Calculated properties

According to r2SCAN+D4, CaHOF (R3m) (+1.6% biaxial strain in the (0001) plane, other dimensions held) has a total energy per atom referenced to zero strain of 3.045 meV per atom and an average in-plane stress (tensile positive) of 2.184 GPa.

According to PET-OMAD-S (machine-learned potential), HfSiC2 (#26) ((001) biaxial strain, ε = -1.2%) has a total energy per atom referenced to zero strain of 4.505 meV per atom and an average in-plane stress (tensile positive) of -4.780 GPa.

According to mBEEF, MgLa2SiO6 (#87) (biaxially strained by +2.4% in the (001) plane, cell otherwise fixed) has a total energy per atom referenced to zero strain of 14.06 meV per atom and an average in-plane stress (tensile positive) of 8.431 GPa.

According to r2SCAN-L, Sc2SbAsO6 (#160) (biaxially strained by +1.6% in the (10-10) plane, cell otherwise fixed) has a total energy per atom referenced to zero strain of 3.671 meV per atom and an average in-plane stress (tensile positive) of 2.913 GPa.

According to r2SCAN, CaCuTeF (#129) ((001) biaxial strain, ε = +1.5%) has a total energy per atom referenced to zero strain of 2.522 meV per atom and an average in-plane stress (tensile positive) of 1.397 GPa.

At the r2SCAN level, GaAl3N4 (#8) ((001) biaxial strain, ε = -1%) shows a total energy per atom referenced to zero strain of 2.944 meV per atom and an average in-plane stress (tensile positive) of -4.263 GPa.

At the PBEsol level, AlBNP (#156) (-1% uniaxial deformation along [1-100]) shows a total energy per atom referenced to zero strain of 1.270 meV per atom and a tension-positive uniaxial stress of -3.452 GPa.

According to r2SCAN+D3(BJ), SrAgO2 (#12) (+1.2% uniaxial deformation along [001]) has a total energy per atom referenced to zero strain of 0.595 meV per atom and a tension-positive uniaxial stress of 1.051 GPa.

According to WC, InAl3N4 (#156) ((0001) biaxial strain, ε = +1.6%) has a total energy per atom referenced to zero strain of 6.728 meV per atom and an average in-plane stress (tensile positive) of 5.542 GPa.

At the PBEsol level, SiO2 (#5) (+1.5% uniaxial deformation along [100]) shows a total energy per atom referenced to zero strain of 0.721 meV per atom and a tension-positive uniaxial stress of 0.918 GPa.

At the SevenNet-l3i5 (machine-learned potential) level, HfCoZn (#63) (+1.5% uniaxial deformation along [100]) shows a total energy per atom referenced to zero strain of 1.298 meV per atom and a tension-positive uniaxial stress of 1.853 GPa.

According to r2SCAN-L, CdMgS2 (Pmn21) (+1.2% uniaxial strain along [001]) has a total energy per atom referenced to zero strain of 0.259 meV per atom and a tension-positive uniaxial stress of 0.361 GPa.